Simulation summary

crystal, space group, system, theory, electron work function [eV]
Mg8AgZn2, #12, "(1 0 0) face, top layer a half layer of Mg, then Mg and Ag", r2SCAN, 3.8
Sr3BiO6, R-3, "(11-20) surface, ending in O over Sr", r2SCAN, 4.8